First-principles data

1. PbGe4C (space group I-4m2, #119), 3 GPa: SCAN mean atomic volume 21 Å³ per atom
2. α-Ti (space group P63/mmc), +2.4% biaxial strain in the (10-10) plane: HISS lowest Γ-point phonon frequency excluding acoustic modes (imaginary reported as negative) -79.99 cm-1
3. ZrAuPb (space group P-6m2, #187): rev-vdW-DF2 formation enthalpy -0.2 eV per atom
4. GaAl2P2As (space group Imm2, #44): PET-OMat-S (machine-learned potential) formation enthalpy -0.5 eV per atom
5. Y4AuZn (space group P4/mmm): DFT (PBEsol) formation enthalpy -0.4 eV per atom
6. Hf6Al3C2N (space group C2/m): r2SCAN meta-GGA mean separation ⟨d⟩ between nitrogen and its 6 closest neighbors 2.253 Å, mean separation ⟨d⟩ between carbon and its 6 closest neighbors 2.255 Å
7. Mg2ZnPb3Se3Te3 (space group Cm), on the lattice of Mg2ZnCd3Se3Te3: HSE06 hybrid DFT calculated bandgap 1.1 eV
8. Pb2MgS2Se (space group I4/mmm): DFT (PBEsol) (remark: without LO-TO splitting) highest phonon wavenumber at q = 0 (without LO–TO splitting) 266 cm-1